| formula | system | functional | remark | shortest bond from adsorbate O to surface As [Å] | shortest bond from adsorbate O to surface Ga [Å] | largest change in O-O bond length on adsorption [Å] |
|---|---|---|---|---|---|---|
| O$_2$ on GaAs(110) with full OH coverage of the top Ga atoms and full H coverage of the top As atoms (one per atom) | adsorbed as the whole molecule, 0.74 per square nanometre | r2SCAN+rVV10 | the surface is metastable, as it has a lower form; a bond of the surface opens | 2.03 | 1.87 | 0.268 |